{"compound": "Sn2Co4YGe4", "space_group": "I-42m", "system": "(001) surface, 8.3 Å film", "method": "OFR2", "remark": "doubtful: it includes the strain energy of another functional's geometry", "surface energy σ [J m⁻²]": 1.3}
{"compound": "ScHfP2", "space_group": "I41/amd", "system": "(110) surface, 5.5 Å film", "method": "HSE06 hybrid DFT", "remark": "doubtful: it includes the strain energy of another functional's geometry", "surface energy σ [J m⁻²]": 1.8}
{"compound": "AgW", "space_group": "Cmme", "system": "(110) surface, 10.3 Å film", "method": "DFT (PBEsol)", "surface energy σ [J m⁻²]": 2.1}
{"compound": "neptunium", "space_group": "P4/nmm", "system": "(100) surface, 9.1 Å film", "method": "r2SCAN meta-GGA", "surface energy σ [J m⁻²]": 1.9}
{"compound": "FeTi3N", "space_group": "Cmcm", "system": "(110) surface, 11.4 Å film", "method": "DFT (PBEsol)", "surface energy σ [J m⁻²]": 2.5}
{"compound": "RuRb2I6", "space_group": "Fm-3m", "system": "(111) surface, 19.1 Å film", "method": "r2SCAN meta-GGA", "surface energy σ [J m⁻²]": 0.1}
{"compound": "InAl8", "space_group": "I4/mmm", "system": "(001) surface, 8.0 Å film", "method": "r2SCAN meta-GGA", "surface energy σ [J m⁻²]": 0.9}
{"compound": "zirconium titanate", "space_group": "P21", "system": "(001) surface, 10.2 Å film", "method": "r2SCAN meta-GGA", "surface energy σ [J m⁻²]": 2.6}